According to HSE06 on r2SCAN geometries, a Zn atom (bonded to 5 O; 3.19 Å from the defect) at interstitial H (charge -1; as H on metal; nearest metals Ga at 1.6 Å, Zn at 1.9 Å, Ga at 2.5 Å, Zn at 3.2 Å and Zn at 3.5 Å) in amorphous In-Ga-Zn-O (In:Ga:Zn = 1:3:6) (remark: such values missed their lab check; a learned potential made the glass; usually not the lowest form at this charge) has a ⁶⁷Zn quadrupolar coupling constant C_Q of -16.0 MHz. At the r2SCAN with semicore states level, a Zn atom (bonded to 5 O at 1.99 to 2.22 Å) in amorphous In-Ga-Zn oxide (In:Ga:Zn = 2:3:1) (defect-free, quenched sample 2) (remark: such values missed their lab check; a learned potential made the glass) shows a ⁶⁷Zn quadrupolar coupling constant C_Q of 28.2 MHz. According to LAK on r2SCAN geometries, a Zn atom (bonded to 4 O; 3.74 Å from the defect) at interstitial H (charge -1; as a hydroxyl; nearest metals Ga at 2.2 Å, Ga at 2.3 Å, Ga at 2.6 Å, Zn at 2.7 Å and Ga at 2.8 Å) in a-InGaZnO₄ model prepared by cooling at 270 K/ps (remark: such values missed their lab check; a learned potential made the glass; metals trap two of the electrons, and in HSE06 such forms are almost never as stable as charge +1; includes a lasting rearrangement of the glass) has a ⁶⁷Zn quadrupolar coupling constant C_Q of 13.3 MHz. At the LAK on r2SCAN geometries level, a Zn atom (bonded to 4 O; 2.87 Å from the defect) at an O vacancy holding two H (charge 0; as two H on metals; the missing O was bonded to 3 In and 1 Zn; nearest metals In at 2.1 Å, In at 2.1 Å, In at 2.1 Å, In at 3.3 Å and In at 3.8 Å) in amorphous In-Ga-Zn oxide (In:Ga:Zn = 4:1:1) (remark: such values missed their lab check; a learned potential made the glass; includes a lasting rearrangement of the glass) shows a ⁶⁷Zn quadrupolar coupling constant C_Q of -24.1 MHz. At the r2SCAN meta-GGA level, a Zn atom (bonded to 4 O and 1 H; to 5 O without the defect; 1.87 Å from the defect) at interstitial H (charge -1; as H on metal; nearest metals In at 1.9 Å, Zn at 1.9 Å, Zn at 2.4 Å, In at 2.5 Å and Ga at 3.2 Å) in amorphous In-Ga-Zn oxide (In:Ga:Zn = 5:1:6) (remark: such values missed their lab check; a learned potential made the glass; usually not the lowest form at this charge) shows a ⁶⁷Zn quadrupolar coupling constant C_Q of -21.2 MHz and an EFG asymmetry parameter η of 0.86. According to HSE06 on r2SCAN geometries, a Zn atom (bonded to 5 O at 1.97 to 2.15 Å) in amorphous In-Ga-Zn-O (In:Ga:Zn = 3:1:1) (melt-quench model no. 2, without defects) (remark: such values missed their lab check; a learned potential made the glass; the sign means little, as η is near 1) has a ⁶⁷Zn quadrupolar coupling constant C_Q of 21.9 MHz. At the HSE06 on r2SCAN geometries level, a Zn atom (bonded to 4 O at 1.92 to 2.46 Å) in amorphous In-Ga-Zn-O (In:Ga:Zn = 1:4:1) (melt-quench model no. 1, without defects) (remark: such values missed their lab check; a learned potential made the glass; the sign means little, as η is near 1) shows a ⁶⁷Zn quadrupolar coupling constant C_Q of -35.6 MHz. At the r2SCAN with semicore states level, a Zn atom (bonded to 4 O at 1.95 to 2.01 Å) in amorphous In-Zn-O with In:Zn = 1:1 (melt-quench model no. 4, without defects) (remark: such values missed their lab check; a learned potential made the glass) shows a ⁶⁷Zn quadrupolar coupling constant C_Q of 26.3 MHz. According to r2SCAN meta-GGA, a Zn atom (bonded to 4 O; 3.62 Å from the defect) at an O vacancy holding two H (charge 0; as two H on metals; the missing O was bonded to 3 In and 1 Ga; nearest metals Ga at 1.9 Å, In at 2.3 Å, In at 2.6 Å, In at 2.6 Å and Ga at 3.3 Å) in amorphous In-Ga-Zn-O (In:Ga:Zn = 2:1:2) (remark: such values missed their lab check; a learned potential made the glass) has a ⁶⁷Zn quadrupolar coupling constant C_Q of -27.1 MHz and an EFG asymmetry parameter η of 0.83. At the r2SCAN meta-GGA level, a Zn atom (bonded to 4 O at 1.91 to 2.06 Å) in amorphous In-Ga-Zn-O (In:Ga:Zn = 5:1:3) (melt-quench model no. 4, without defects) (remark: such values missed their lab check; a learned potential made the glass; the sign means little, as η is near 1) shows a ⁶⁷Zn quadrupolar coupling constant C_Q of 17.5 MHz and an EFG asymmetry parameter η of 0.90. According to r2SCAN meta-GGA, a Zn atom (bonded to 5 O; to 4 O without the defect; 3.62 Å from the defect) at an O vacancy (charge 0; the missing O was bonded to 2 In and 3 Zn; nearest metals Zn at 2.0 Å, In at 2.0 Å, Zn at 2.1 Å, In at 2.2 Å and Zn at 2.5 Å) in amorphous In-Zn-O with In:Zn = 1:2 (remark: such values missed their lab check; a learned potential made the glass; it may ionize in a larger cell) has a ⁶⁷Zn quadrupolar coupling constant C_Q of -11.8 MHz and an EFG asymmetry parameter η of 0.48. At the HSE06 on r2SCAN geometries level, a Zn atom (bonded to 4 O; 3.80 Å from the defect) at an O vacancy holding two H (charge 0; as two H on metals; the missing O was bonded to 4 In; nearest metals In at 2.1 Å, In at 2.2 Å, In at 2.7 Å, In at 3.0 Å and In at 3.5 Å) in amorphous In-Zn-O with In:Zn = 2:1 (remark: such values missed their lab check; a learned potential made the glass; the structure isn't a minimum in HSE06) shows a ⁶⁷Zn quadrupolar coupling constant C_Q of -15.3 MHz. At the HSE06 on r2SCAN geometries level, a Zn atom (bonded to 4 O; 2.73 Å from the defect) at interstitial H (charge +1; as a hydroxyl; nearest metals Zn at 2.5 Å, Zn at 2.7 Å, Ga at 2.8 Å, In at 2.8 Å and In at 2.9 Å) in amorphous In-Ga-Zn oxide (In:Ga:Zn = 2:2:1) (remark: such values missed their lab check; a learned potential made the glass) shows a ⁶⁷Zn quadrupolar coupling constant C_Q of 11.6 MHz. According to r2SCAN meta-GGA, a Zn atom (bonded to 4 O at 1.93 to 2.00 Å) in amorphous In-Ga-Zn-O (In:Ga:Zn = 1:1:4) (melt-quench model no. 3, without defects) (remark: such values missed their lab check; a learned potential made the glass) has a ⁶⁷Zn quadrupolar coupling constant C_Q of 9.3 MHz and an EFG asymmetry parameter η of 0.87. At the r2SCAN meta-GGA level, a Zn atom (bonded to 4 O; 3.63 Å from the defect) at interstitial H (charge +1; as a hydroxyl; nearest metals Ga at 2.3 Å, In at 2.4 Å, Ga at 2.5 Å, Ga at 2.8 Å and In at 3.0 Å) in amorphous In-Ga-Zn-O (In:Ga:Zn = 2:1:1) (remark: such values missed their lab check; a learned potential made the glass) shows a ⁶⁷Zn quadrupolar coupling constant C_Q of -35.1 MHz and an EFG asymmetry parameter η of 0.63. According to r2SCAN meta-GGA, a Zn atom (bonded to 4 O; 3.20 Å from the defect) at interstitial H (charge -1; as H on metal; nearest metals Zn at 1.6 Å, Zn at 1.8 Å, Zn at 2.8 Å, Zn at 3.2 Å and Ga at 3.3 Å) in amorphous Ga-Zn oxide (Ga:Zn = 1:2) (remark: such values missed their lab check; a learned potential made the glass; usually not the lowest form at this charge; includes a lasting rearrangement of the glass) has a ⁶⁷Zn quadrupolar coupling constant C_Q of -16.8 MHz and an EFG asymmetry parameter η of 0.32.